Crystal & Symmetry & Case & Theory & Remark & Result \\
\hline
RbHf$_4$S$_8$ & No. 166 & Vac$_\text{S}^{0}$ & r2SCAN+rVV10 & - & M$_{tot}$(with vacancy) − M$_{tot}$(pristine) 0.00 μB \\
LiSn$_2$VO$_6$(110) slab & No. 14 & - & r2SCAN+U & - & H$_2$O adsorption energy at a metal or metalloid cation site -1.21 eV; NH$_3$ adsorption energy at a metal or metalloid cation site -1.06 eV; H$_2$O adsorption energy minus NH$_3$ adsorption energy on a metal/metalloid cation -0.15 eV \\
V$_4$GaC$_2$ & No. 63 & - & r2SCAN meta-GGA & the magnetic order is undecided & net spin moment 0.0 Bohr magnetons per atom \\
Cs$_4$OsO$_4$ & No. 12 & - & r2SCAN meta-GGA & - & compression modulus 27 GPa \\
Ga$_5$Sb$_3$Te$_3$ & No. 25 & - & G₀W₀@r2SCAN (with r2SCAN's spin-orbit coupling added) & - & calculated spin-orbit-corrected G0W0 minimum direct gap 0.95 eV; calculated minimum direct gap minus fundamental gap from G0W0 with spin-orbit coupling 0.10 eV \\
NbNi$_4$(110) slab & No. 87 & no spin & r2SCAN meta-GGA & - & work function 4.5 eV \\
Sr$_2$Ni$_9$Sb & No. 65 & - & r2SCAN meta-GGA & - & compression modulus 122 GPa \\
ZrNiAs & Pnma & - & r2SCAN meta-GGA & - & heat of formation -1.0 eV atom⁻¹ \\
MnNi$_4$ & No. 87 & - & GGA-PBEsol & - & heat of formation 0.0 eV atom⁻¹ \\
TaRu$_4$Zn$_3$ & No. 123 & no spin & r2SCAN meta-GGA & - & heat of formation -0.1 eV atom⁻¹ \\
Hf$_{24}$Ta$_{24}$N$_{24}$Cl & No. 42 & no spin & r2SCAN meta-GGA & - & mean atomic volume 14 Å3/atom \\
Zn$_2$TaN$_3$ & No. 36 & - & r2SCAN meta-GGA & - & mean atomic volume 13 Å3/atom \\
Nb4Ru & C2/m & (010) surface & r2SCAN meta-GGA & - & surface formation energy 2.4 J m-2 \\
Rh2 Sn1 U1 & Pnma & - & r2SCAN meta-GGA & - & D$_{calc}$ 12.32 g/cm^3; energy relative to the most stable decomposition products -35 meV atom⁻¹; cohesive energy per atom 5.57 eV atom⁻¹; total DOS at the Fermi energy 0.51 per eV per atom \\
Ba$_8$Pd$_8$Zn$_8$H & No. 8 & no spin & r2SCAN meta-GGA & - & D$_{calc}$ 6.68 g/cm^3; cohesive energy per atom 3.04 eV atom⁻¹; total DOS at the Fermi energy 0.441 per eV per atom \\
TaNbO4 & I41/a & - & HSE06 hybrid DFT & - & mean atomic volume 12 Å3/atom \\
MgAl$_2$GeN$_4$ & No. 121 & - & PBE0 & - & calculated electronic band gap 5.5 eV \\
Sr$_5$Au$_2$O$_8$ & No. 139 & - & r2SCAN, with faces that a learned potential relaxed and DFT didn't & - & energy of formation of a 5 nm nanocrystal based on surface slabs optimised with an ML potential instead of DFT -2.068 eV atom⁻¹ \\
Ba$_2$SnTe$_3$ & No. 62 & - & r2SCAN+rVV10 & - & mean atomic volume 44 Å3/atom \\
bismuth sulfate & No. 15 & - & r2SCAN meta-GGA & - & net spin moment 0.0 Bohr magnetons per atom \\
Ag$_2$SiTe$_3$ & No. 36 & - & r2SCAN+rVV10 & - & heat of formation -0.1 eV atom⁻¹ \\
BaAl$_2$Se$_4$ & No. 66 & gap: HSE06, wavelength: 589, thickness: 500 & an independent-particle absorption spectrum (r2SCAN, shifted to HSE06's gap) & - & calculated blueshift of the optical absorption onset from the electronic band gap 0.33 eV; refractive index at 589 nm 2.28; birefringence at 589 nm 0.080 \\
AgAsS & Pnma & (010) surface & r2SCAN meta-GGA & - & surface formation energy 0.4 J m-2 \\
FePO$_4$·H$_2$O & No. 15 & - & r2SCAN+U & - & D$_{calc}$ 3.19 g/cm^3; energy relative to the most stable decomposition products -6 meV atom⁻¹ \\
Sr$_4$Ti$_3$O$_{10}$ & No. 139 & N$_\text{O}$ & the study of a defect (r2SCAN, along one configuration coordinate) & - & FWHM of the defect emission band at 300 K 0.71 eV; HR factor of the defect 18.4 \\
V$_6$CoNi(211) slab & No. 200 & no spin & r2SCAN meta-GGA & - & work function 4.2 eV \\
Sc$_8$NiCu$_2$ & No. 12 & - & r2SCAN meta-GGA & the magnetic order is undecided & maximum local magnetic moment 0.49 μB; spontaneous magnetization 0.09 T; magnitude of the spin polarisation P at the Fermi energy 47 % \\
Na$_2$ZnSe$_2$ & No. 72 & - & r2SCAN+rVV10 & - & lowest antisite pair formation energy 1.54 eV \\
YPd$_2$In & No. 225 & - & GGA-PBEsol & - & net spin moment 0.0 Bohr magnetons per atom \\
HgZn$_4$Se$_5$ & No. 160 & - & r2SCAN+rVV10 & - & D$_{calc}$ 6.02 g/cm^3; energy relative to the most stable decomposition products 24 meV atom⁻¹; cohesive energy per atom 2.79 eV atom⁻¹ \\
CaReN$_3$ & No. 15 & - & HSE06 hybrid DFT & - & calculated smallest direct gap 3.03 eV; D$_{calc}$ 5.68 g/cm^3; energy relative to the most stable decomposition products -18 meV atom⁻¹ \\
Ca$_2$Ga$_3$ & No. 43 & - & BEEF-vdW & - & mean atomic volume 24 Å3/atom \\